DFT (r2SCAN) run on H interstitial in amorphous In-Ga-Sn-O (In:Ga:Sn = 1:1:1) (remark: a learned potential made the glass; not checked against measurements; the RPA puts such levels lower in energy) finished: RMS deviation of the transition level E(+1/-1) from its site average (only the hydride considered at q = -1) = 0.18 eV
DD-PBE0 run on oxygen vacancy in amorphous In–Sc–O (In:Sc = 5:1) (remark: a learned potential made the glass; not checked against measurements; leaves out sites that trap nothing; at some sites another trap is over 1 eV lower) finished: site-to-site variation (standard deviation) of the +2/0 defect level = 0.50 eV, std. dev. of ε(+2/0) across sites, each charge state taken after any hop to lower energy = 0.35 eV, standard deviation over sites of the +2/0 transition level, both charges at one site = 0.30 eV
DD-PBE0 run on oxygen vacancy in amorphous In–Sn–Zn–O (In:Sn:Zn = 1:1:1) (remark: a learned potential made the glass; not checked against measurements; leaves out sites that trap nothing; some of its traps are shallow in r2SCAN, and may ionise in a larger cell) finished: site-to-site variation (standard deviation) of the +2/0 defect level = 0.43 eV, std. dev. of ε(+2/0) across sites, each charge state taken after any hop to lower energy = 0.35 eV, standard deviation over sites of the +2/0 transition level, both charges at one site = 0.33 eV
HISS run on H at an interstitial site in amorphous In-Sn oxide (In:Sn = 9:1 at. ratio) (remark: a learned potential made the glass; not checked against measurements) finished: RMS deviation of the transition level E(+1/-1) from its site average (only the hydride considered at q = -1) = 0.23 eV
hybrid DFT (HSE06) run on H interstitial in amorphous In-Sn-Zn-O (In:Sn:Zn = 3:1:2) (remark: a learned potential made the glass; not checked against measurements; the RPA puts such levels lower in energy; some of its traps are shallow in r2SCAN, and may ionise in a larger cell) finished: site-to-site variation (standard deviation) of the +1/-1 defect level = 0.15 eV, std. dev. of ε(+1/-1) across sites, each charge state taken after any hop to lower energy = 0.14 eV